Simulation summary

B diffusing along the Σ7 (321) grain boundary with symmetric tilt about [-111] in face-centred cubic Rh by DFT (PBEsol) (remark: the same calculation in r2SCAN missed its lab check) -> migration barrier of the interstitial B (along [-111]) 1.31 eV, migration barrier of the interstitial B (along [1-45]) 1.96 eV
B diffusion along the Ru(0001)/Ti-terminated TiN(111) coincidence interface, 16:13 supercell match, relative rotation 13.9°, with the strain (0.3% and 0.3%) applied to TiN by RPBE (remark: the same calculation in r2SCAN missed its lab check; an idealized interface) -> migration barrier of the interstitial B (along [2-1-10]) 1.89 eV, migration barrier of the interstitial B (along [01-10]) 1.89 eV
B diffusion in the Ru bulk by RPBE (remark: the same calculation in r2SCAN missed its lab check) -> migration barrier of the interstitial B 1.67 eV
B diffusion along the Σ11 (113)[1-10] symmetric tilt grain boundary in bcc W by RPBE (remark: the same calculation in r2SCAN missed its lab check) -> migration barrier of the interstitial B (along [1-10]) 2.20 eV, migration barrier of the interstitial B (along [33-2]) 5.24 eV
B diffusion along the coincidence interface of Cu(111) with bcc Ta(110), matched at 14:10 surface cells, rotated by 10.2°, Ta strained by 3.1% and -2.7% by RPBE (remark: the same calculation in r2SCAN missed its lab check; an idealized interface) -> migration barrier of the interstitial B (along [-101]) 1.29 eV, migration barrier of the interstitial B (along [1-21]) 1.29 eV